Task: estimate the PBEsol on HSE06+D3(BJ) geometries result for the mean line of the regular Mo atoms inside the monolayer MoS2 in a stack of 1L MoS$_2$ covered by amorphous Al$_2$O$_3$ (remark: one small model of the interface).
Answer: 1σ site-to-site variation in initial-state ΔBE(Mo 3d) 0.02 eV